r²SCAN+rVV10 gives bare buckled-dimer Ge(100), p(2×2) cell, following sulfur adsorption to 12.5 × 10¹⁴ cm⁻² (1.28 nm² surface cell) (remark: a rebuilt layer, which a real surface needn't reach; this method missed its lab check on level shifts) a valence-band maximum (VBM) of the upper half-slab on the absolute vacuum scale of -5.90 eV and a LUMO level of the upper half of the slab relative to vacuum of -4.74 eV.

HSE06//r²SCAN+rVV10 gives a structurally rearranged, initially clean (001) face of monoclinic ZrO2 with 5.6 oxygen atoms per square nanometer each replaced by 2 Cl (1.07 nm² surface cell) (remark: a rebuilt layer, which a real surface needn't reach) a valence-band maximum (VBM) of the upper half-slab on the absolute vacuum scale of -8.69 eV and a LUMO level of the upper half of the slab relative to vacuum of -4.15 eV.

HSE06//r²SCAN+rVV10 gives initially clean monoclinic WO3(001) with 2.8 HF per nm² adsorbed (1.08 nm² surface cell) a valence-band maximum (VBM) of the upper half-slab on the absolute vacuum scale of -9.22 eV and a LUMO level of the upper half of the slab relative to vacuum of -6.21 eV.

r²SCAN+rVV10 predicts that diamond(100)-(2×1), with one H on each dimer atom, after replacing 1.0 H per nm² by Cl (1.01 nm² cell) (remark: this method missed its lab check on level shifts) has a valence-band maximum (VBM) of the upper half-slab on the absolute vacuum scale of -4.80 eV and a LUMO level of the upper half of the slab relative to vacuum of -0.55 eV.

HSE06//r²SCAN+rVV10 gives an originally pristine wurtzite-type ZnO(10-10) surface carrying 4.5 H adatoms per nm² (1.34 nm² surface cell) a valence-band maximum (VBM) of the upper half-slab on the absolute vacuum scale of -7.21 eV and a LUMO level of the upper half of the slab relative to vacuum of -4.48 eV.

HSE06//r²SCAN+rVV10 predicts that 4H-SiC(11-20), originally bare, with an adsorbed HCl density of 11.2 nm⁻² (1.07 nm² surface cell) (remark: a rebuilt layer, which a real surface needn't reach; r2SCAN+rVV10 missed its lab check on level shifts) has a valence-band maximum (VBM) of the upper half-slab on the absolute vacuum scale of -7.68 eV and a LUMO level of the upper half of the slab relative to vacuum of -3.69 eV.

r²SCAN+rVV10 gives bare GaAs(110) following bromine adsorption, 17.7 × 10¹⁴ cm⁻² Br added (1.35 nm² surface cell) (remark: a lower structure may exist; a rebuilt layer, which a real surface needn't reach; this method missed its lab check on level shifts) a valence-band maximum (VBM) of the upper half-slab on the absolute vacuum scale of -6.15 eV and a LUMO level of the upper half of the slab relative to vacuum of -4.88 eV.

HSE06//r²SCAN+rVV10 gives (1-102)-oriented α-phase Al2O3 (initially adsorbate-free) with 2 F substituted per O removed, at 1.6 O removed per nm² (1.22 nm² surface cell) (remark: a rebuilt layer, which a real surface needn't reach) a valence-band maximum (VBM) of the upper half-slab on the absolute vacuum scale of -8.19 eV and a LUMO level of the upper half of the slab relative to vacuum of -2.01 eV.

HSE06//r²SCAN+rVV10 predicts that fluorinated bixbyite Y2O3(111) (3.1 bridging F/nm²) after adsorption of 0.5 HF/nm² (1.94 nm² surface cell) has a valence-band maximum (VBM) of the upper half-slab on the absolute vacuum scale of -6.51 eV and a LUMO level of the upper half of the slab relative to vacuum of -1.40 eV.

r²SCAN+rVV10 predicts that initially bare Si(111)-(2×2) adatom–rest-atom surface after adsorption of 2.0 HBr per nm² (1.53 nm² surface cell) (remark: a rebuilt layer, which a real surface needn't reach; this method missed its lab check on level shifts) has a valence-band maximum (VBM) of the upper half-slab on the absolute vacuum scale of -5.41 eV and a LUMO level of the upper half of the slab relative to vacuum of -4.20 eV.

HSE06//r²SCAN+rVV10 predicts that hexagonal La2O3(0001) dosed from the pristine state to 1.7 adsorbed HF per nm² (1.20 nm² surface cell) (remark: a rebuilt layer, which a real surface needn't reach) has a valence-band maximum (VBM) of the upper half-slab on the absolute vacuum scale of -6.25 eV and a LUMO level of the upper half of the slab relative to vacuum of -1.04 eV.

HSE06//r²SCAN+rVV10 predicts that initially bare rutile-phase SnO2(110) with O replaced by F (2 F per O) at an areal density of 1.6 O nm⁻² (1.29 nm² surface cell) (remark: sensitive to the slab's thickness) has a valence-band maximum (VBM) of the upper half-slab on the absolute vacuum scale of -9.34 eV and a LUMO level of the upper half of the slab relative to vacuum of -6.77 eV.